β-Zr (Im-3m) was studied in r2SCAN meta-GGA, where its ρ_calc equals 6.61 g cm⁻³, its cohesive energy equals 5.56 eV atom⁻¹ and its density of states at the Fermi level equals 1.69 per eV per atom. In experiments on it, the density is 6.41 g/cm³ (β, high-temperature phase). In experiments on Zr (α, A3, P63/mmc), the cohesive energy is 145.5 kcal/mol (heat of sublimation at 298 K).

Within r2SCAN+rVV10, lead iodide (Pmma) is found to have a formation energy from the elements of -0.6 eV atom⁻¹. Measurements on PbI2 (trigonal, P-3m1) find a formation enthalpy of -175.5 kJ/mol (298 K).

Be₇Os₂LiSi₂ (P3m1) was studied in r2SCAN meta-GGA, where its r2SCAN square-wire resistivity ρ (w = 8 nm, T = 300 K) equals 62.3 μΩ cm.

AuNa₂ (I4/mmm) was studied in DFT (PBE), where its net magnetic moment μ equals 0.0 μB/atom.

AlGe₃Si₆ (Imm2) was studied in r2SCAN meta-GGA, where its computed electronic band gap equals 0.0 eV.

Within r2SCAN meta-GGA, praseodymium borate (Pnma) (remark: 4f moments left out) is found to have a net magnetic moment μ of 0.0 μB/atom.

PdPbF₄ (I4/mcm) was studied in r2SCAN+rVV10, where its net magnetic moment μ equals 0.0 μB/atom.

Co₂ThB₂ (I4/mmm) was studied in DFT (PBEsol), where its phonon-limited electrical resistivity at room temperature in the lowest-resistivity direction equals 6.08 μΩ cm, its ratio of the largest to the smallest principal resistivity equals 3.21, its electron-phonon resistivity at 77 K in the Ziman approximation equals 1.56 μΩ cm, its phonon-limited (1/ρ)(dρ/dT) at room temperature equals 0.40 % per K, its Drude relaxation time at room temperature equals 23.5 fs and its Drude plasma frequency ω_p from PBEsol equals 4.30 eV.